Calculated properties

vdW-DF-cx run on SnGeS2Se2, free-standing 2D crystal (remark: doubtful) finished: ionization potential (IP) = 6.3 eV
PBEsol run on L12 TiZn3 (Pm-3m), (111) surface, 6.7 Å film finished: surface energy γ = 1.7 J m-2
PBE run on ZnK4P2(11-20) (R-3m, no. 166), 14.2 Å film finished: mean nearest-neighbor separation = 2.799 angstrom, film thickness (nucleus to nucleus) = 11.40 angstrom, min. internuclear distance = 2.220 angstrom
revTPSS run on Ru4GeSi3 (R3), neutral Si vacancy, 32-atom cell, from the pure elements (remark: doubtful: it includes the strain energy of another functional's geometry) finished: ΔEf = 3.6 eV
revTPSS run on Bi2SbAs3 (Cm, no. 8) finished: DOS near EF (about ±0.4 eV) = 0.199 states/eV per atom
PET-OMat-S (machine-learned potential) run on MnFeCo (I4mm) finished: lowest q = 0 optical phonon frequency ν_opt (minus sign if imaginary) = 229.9 cm-1
PBEsol run on Ga3In4As7 (P1, no. 1), V_{As} (q = 0) defect (next to 2 Ga and 2 In), 28-atom cell finished: average outward relaxation of the first-neighbor shell around the defect = -0.230 angstrom, greatest distance moved by any host atom = 0.871 angstrom
PBE run on 2H-carborundum (P63mc, no. 186) finished: calculated widest band gap in the vicinity of the Fermi level = 2.459 eV, calculated energy gap between occupied and unoccupied states = 2.459 eV [expt.: band gap = 3.33 eV (2H, indirect)]
PBEsol run on ZnCdTe2(110) (I-42d, no. 122), 6.7 Å film finished: EA = 3.7 eV
WC run on Bi2GaIn(001) (P-4m2, no. 115), 19.2 Å film (remark: doubtful: it includes the strain energy of another functional's geometry) finished: surface energy γ = 0.3 J m-2
PBEsol run on Mg2ZnO3, (10-10) film, about 10 Å thick ({211} on the underlying cubic axes) finished: ionization potential (IP) = 4.0 eV
LDA run on Janus PtSSe (P3m1), sheet, 3 layers (remark: doubtful) finished: DOS near EF (about ±0.2 eV) = 0.153 states/eV per atom
r2SCAN run on AlTlPAs (R3m, no. 160), Cd_{Tl} defect (next to 1 As and 3 P), 1 in 8 finished: calculated energy gap between occupied and unoccupied states = 0.000 eV
PET-OMat-S+D3(BJ) (machine-learned potential) run on Ga2AlAs2Sb (P1, no. 1) finished: formation energy from the elements = -0.2 eV atom⁻¹
HSE06@PBE run on rock-salt sodium fluoride(001) (Fm-3m, no. 225), 11.7 Å film finished: ionization potential (IP) = 8.6 eV
PET-MAD-S 1.6 (machine-learned potential) run on Au3Rb2KSb2 (R-3m, no. 166) finished: bulk modulus K = 22 GPa